Q: What does rev-vdW-DF2 give for W3NbSe2S6 (Pm, monoclinic) (remark: doubtful: the cell and its end members may not have kept one structure)?
A: The energy of mixing from NbW3Se8 and NbW3S8 in the Pm structure is -8.611 meV/atom.